DFT results

| Compound | Case | Method | Shortest bond length Mg-O [Å] | Longest bond length Mg-O [Å] | Bond length Mg-O (to the adsorbate) [Å] |
|---|---|---|---|---|---|
| bare MgO(100) surface | surface Mg atom (bonded to 5 O, and to O of the adsorbate; 0.1 Å above the adsorbate-free surface's top heavy atom; one of 4 alike) beside intact adsorbed Ti(OiPr)4, coverage 0.57 per nm² | r2SCAN+rVV10 | 2.01 | 2.24 | 2.19 |